Crystal	Space group	Functional	Remark	Result
orthorhombic neodymium ferrite	-	AM05	in its own antiferromagnetic order; 4f moments left out	net magnetization 0.00 Bohr magnetons per atom
spinel Ti2LiO4	Fd-3m	r²SCAN+D3	the same as without the splitting, since it is a metal in r²SCAN+D3	highest phonon frequency as q → 0 including the nonanalytic term 645 cm⁻¹